DFT results

Compound & Space group & System & Functional & Remark & ω$_{max}$(Γ) [cm-1] \\
\hline
CsAgO & I4/mmm & +2% biaxial strain in the (001) plane, other dimensions held & PBE & without LO-TO splitting & 452 \\
Mg2SSe & R-3m & +2.4% biaxial strain in the (11-20) plane & PBEsol & without LO-TO splitting & 334 \\
ordered In$_{0.5}$Ga$_{0.5}$Sb$_{0.5}$As$_{0.5}$ & R3m, No. 160 & - & r2SCAN & without LO-TO splitting & 222 \\
Au$_{2}$GeP$_{2}$ & Cmcm, No. 63 & - & MACE-MPA-0 (machine-learned potential) & without LO-TO splitting & 493 \\